{"compound": "hydroxylated α-Al2O3(0001), with 15.3 bridging OH per nm²", "system": "adsorbed product of the step O-H* + Zr(NEtMe)4 → O-Zr(NEtMe)3* + HNEtMe, coverage 0.73 per nm²", "method": "r2SCAN on r2SCAN+rVV10 geometries", "remark": "the product may have lower forms", "shift of the vacuum level by the adsorbate (relative to the adsorbate-free surface) [eV]": 0.57}